Calculated properties

Within PBEsol+DMFT, Al2 Fe9 Ga1 (C2/m) (C2/m order) is found to have a largest lasting moment of a d shell in the paramagnet of 2.227 μB and a largest instantaneous moment of a d shell of 2.548 μB.
C2 In2 Nb1 Zr3 (P3m1) was studied in PBEsol+DMFT, where its largest lasting moment of a d shell in the paramagnet equals 0.105 μB, its largest instantaneous moment of a d shell equals 1.708 μB and its mass enhancement of the quasiparticles equals 1.044.
Within PBEsol+DMFT, chromium(II) sulfide (P6_3/mmc) (+2.4% biaxial strain in the (0001) plane, other dimensions held) is found to have a largest lasting moment of a d shell in the paramagnet of 3.217 μB and a largest instantaneous moment of a d shell of 3.492 μB.
NiAs-type chromium monotelluride was studied in PBEsol+DMFT, where its largest lasting moment of a d shell in the paramagnet equals 3.809 μB and its largest instantaneous moment of a d shell equals 3.973 μB.
Co3 Fe3 Ni5 Pd1 (Pmm2) was studied in PBEsol+DMFT, where its largest lasting moment of a d shell in the paramagnet equals 2.515 μB and its largest instantaneous moment of a d shell equals 2.740 μB.
N5 Nb2 V3 (P-6m2) was studied in PBEsol+DMFT, where its largest lasting moment of a d shell in the paramagnet equals 0.031 μB, its largest instantaneous moment of a d shell equals 1.672 μB and its mass enhancement of the quasiparticles equals 1.171.
Within PBEsol+DMFT, Nb1 Sn1 (I4/mmm) is found to have a largest lasting moment of a d shell in the paramagnet of 0.122 μB, a largest instantaneous moment of a d shell of 1.731 μB and a mass enhancement of the quasiparticles of 1.121.
CoNiP (P4/nmm) was studied in PBEsol+DMFT, where its largest lasting moment of a d shell in the paramagnet equals 0.053 μB, its largest instantaneous moment of a d shell equals 1.377 μB and its mass enhancement of the quasiparticles equals 1.296.